First-principles data

## MgScAlHfO6 (10-17) surface [R3, no. 146]
DFT-r2SCAN results
surface energy σ: 1.59 J/m²